Simulation summary

InAl3P2Sb2 (Cm) by PBEsol → average electron effective mass 0.23 m0
Be2CdZn3Se6 (P3m1) by PBEsol (remark: without LO-TO splitting) → highest-frequency Γ mode without LO–TO splitting 532 1/cm
Zr2Ir3Al2 (R-3m) by PET-OMat-S (machine-learned potential) → minimum optical phonon frequency ω_min at the Γ point (imaginary modes negative) 79.18 1/cm
BaSc2O2 (I4/mmm) by PBEsol → basal-plane ρλ 47.24 10⁻¹⁶ Ω m², ρ0 × λ (∥ c) 35.81 10⁻¹⁶ Ω m², Poisson's ratio from the Hill-averaged bulk and shear moduli 0.253, polycrystalline longitudinal elastic wave velocity vl 4.307 km/s, polycrystalline transverse sound velocity 2.475 km/s, elastic Debye temperature θD 285.3 K
Ge2Sn5Si (Cmm2) by PBEsol → formation energy per atom 0.16 eV per atom
PbMgZn2Se2Te2 (Cm), using the PbZn2CdSe2Te2 cell parameters by v2-sregTM → calculated Eg^dir 1.688 eV
Al2BiSbO8 (Cmmm) by r2SCAN → minimum optical phonon frequency ω_min at the Γ point (imaginary modes negative) 105.6 1/cm
SrMgZn2Ge2 (P-3m1), -2.4% biaxial strain in the (0001) plane by PBEsol → cell volume per atom 19.8 Å³/atom
TiFeIrIn (F-43m) by PET-OMat-S (machine-learned potential) → formation energy per atom -0.34 eV per atom
TiGe3C4 (P3m1) by GFN1-xTB (tight binding) → minimum optical phonon frequency ω_min at the Γ point (imaginary modes negative) 86.79 1/cm
Mo2IrNi (I4/mmm) by PET-OMat-S (machine-learned potential) → polycrystalline shear modulus in the Voigt-Reuss-Hill approximation 112.4 GPa, polycrystalline Young's modulus (Hill) 295.5 GPa, elastic stiffness constant C11 337.8 GPa, elastic stiffness constant C12 240.3 GPa, elastic stiffness constant C13 215.4 GPa, elastic stiffness constant C33 375.1 GPa
Ni7Al (I4/mmm), (100) in-plane biaxial strain of -0.75% by HSE06 → density of states within about 0.2 eV of the Fermi energy 0.275 states/eV per atom, electron spin polarization in an energy window around EF -8.16 %, largest local magnetic moment (spin contribution) 0.984 μB
ZnGa2S2Te2 (C2) by r2SCAN → formation energy per atom -0.64 eV per atom
NaBi2TaO6 (R3), (10-10) in-plane biaxial strain of -3% by HSEsol → calculated Eg^dir 4.121 eV
CdHg5Te6 (P3m1) by PBEsol → calculated band gap 0.00 eV
Nb2Rh (I4/mcm) by BEEF-vdW → minimum optical phonon frequency ω_min at the Γ point (imaginary modes negative) 114.6 1/cm